Computed values

## SrMo3Te3 (P63/m, No. 176)
r2SCAN+rVV10 results
mass density: 7.29 g/cm3
E_hull (compound itself excluded from the hull): 78 meV atom⁻¹
crystal binding energy relative to isolated atoms: 4.59 eV/atom

## Ta5Ga3 (I4/mcm)
r2SCAN meta-GGA results
mass density: 13.94 g/cm3
E_hull (compound itself excluded from the hull): 14 meV atom⁻¹
crystal binding energy relative to isolated atoms: 6.37 eV/atom
DOS(EF): 0.54 per eV per atom

## BaHoAgS3 (C2/m, No. 12)
HSE06+D3 results
mass density: 6.00 g/cm3
E_hull (compound itself excluded from the hull): 0 meV atom⁻¹

## ZnNiGeO4 (P4122, No. 91)
r2SCAN+U results
mass density: 6.09 g/cm3
E_hull (compound itself excluded from the hull): 48 meV atom⁻¹

## CaCu4Si3 (P4/mmm)
r2SCAN meta-GGA results
mass density: 5.19 g/cm3
E_hull (compound itself excluded from the hull): 60 meV atom⁻¹
crystal binding energy relative to isolated atoms: 4.21 eV/atom
DOS(EF): 0.33 per eV per atom

## K2MgSe2 (Ibam, No. 72)
r2SCAN+rVV10 results
mass density: 2.85 g/cm3
E_hull (compound itself excluded from the hull): -30 meV atom⁻¹
crystal binding energy relative to isolated atoms: 3.27 eV/atom

## CoCr8Hf7F48 (P-1, No. 2)
r2SCAN+U results
mass density: 4.56 g/cm3
E_hull (compound itself excluded from the hull): 70 meV atom⁻¹
DOS(EF): 0.30 per eV per atom

## Be2Si2As3P (C2, No. 5)
r2SCAN meta-GGA results
mass density: 3.73 g/cm3
E_hull (compound itself excluded from the hull): 4 meV atom⁻¹
crystal binding energy relative to isolated atoms: 3.95 eV/atom